Computed values

monoclinic SiGe<sub>2</sub>N<sub>4</sub> (P2<sub>1</sub>/m, monoclinic), +3% equibiaxial strain in (010), other strain components zero / PBEsol / electron effective mass: 0.30 m_e
trigonal Ge<sub>2</sub>SbInO<sub>5</sub> (P3m1, trigonal) / LAK / near-Fermi-level density of states (DOS, window half-width ≈ 0.2 eV): 0.291 states/eV per atom
L21 Co<sub>2</sub>MnGa / r2SCAN / near-Fermi-level density of states (DOS, window half-width ≈ 0.2 eV): 0.596 states/eV per atom / mean carrier speed at the Fermi energy: 2.344 10⁵ m/s / spin polarisation in the vicinity of the Fermi level: 28.88 % / maximum site-projected spin moment: 2.975 Bohr magnetons [lab value: ordered moment = 3 μB (L21, for Mn)]
monoclinic NbSnS<sub>4</sub> (P2/m, monoclinic), keeping the VSnS<sub>4</sub> lattice / rVV10 / near-Fermi-level density of states (DOS, window half-width ≈ 0.4 eV): 0.351 states/eV per atom